Computed values

the gas-phase reaction HfF₄ + HCl → HfClF₃ + HF was studied in PBE0-D3(BJ)//ωB97X-D3(BJ) (remark: the same calculation in ωB97M-V missed its lab check on transition metals' reaction enthalpies), where its reaction enthalpy at 298 K equals 18.4 kJ/mol.
Within ωB97M(2)//PBE0-D3(BJ), the gas-phase reaction B(OMe)3 + H2O → B(OH)(OMe)2 + MeOH (remark: not checked against measurements) is found to have a reaction enthalpy at 298 K of 6.4 kJ/mol.
Within PBE0-D3(BJ), the gas-phase reaction Ta(NtBu)(OiPr)3 → Ta(NtBu)(OH)(OiPr)2 + propene (remark: not checked against measurements) is found to have a reaction enthalpy at 298 K of 82.6 kJ/mol and a reaction entropy at 298 K and 1 bar of 201 J/(mol K).
the gas-phase reaction CoI2 + H2 → CoHI + HI was studied in ωB97M-V//PBE0-D3(BJ) (remark: not checked against measurements; spin-orbit coupling is treated only roughly), where its reaction enthalpy at 298 K equals 162.4 kJ/mol, its Gibbs energy of reaction at 298 K and 1 bar equals 150 kJ/mol, its Gibbs energy of reaction at 500 K and 1 bar equals 140 kJ/mol and its Gibbs energy of reaction at 700 K and 1 bar equals 130 kJ/mol.
the oxidative addition reaction IrCl(CO)₃ + Si₂H₆ → Ir(SiH₃)₂Cl(CO)₃ in the gas phase was studied in r²SCAN-D4//ωB97X-D3(BJ) (remark: the same calculation in ωB97M-V missed its lab check on transition metals' reaction enthalpies), where its reaction enthalpy at 298 K equals -89.3 kJ/mol.
the gas-phase reaction AlEt3 + NH3 → AlEt2(NH2) + C2H6 was studied in ωB97M(2)//PBE0-D3(BJ) (remark: not checked against measurements), where its reaction enthalpy at 298 K equals -111.2 kJ/mol.
the gas-phase reaction MoCl₅ + H₂O₂ → Mo(OOH)Cl₄ + HCl was studied in PW6B95-D3(BJ)//ωB97X-D3(BJ) (remark: the same calculation in ωB97M-V missed its lab check on transition metals' reaction enthalpies), where its reaction enthalpy at 298 K equals -21.5 kJ/mol.
the gas-phase reaction V(OMe)4 + NH3 → V(NH2)(OMe)3 + MeOH was studied in ωB97M(2)//PBE0-D3(BJ) (remark: not checked against measurements), where its reaction enthalpy at 298 K equals 48.6 kJ/mol.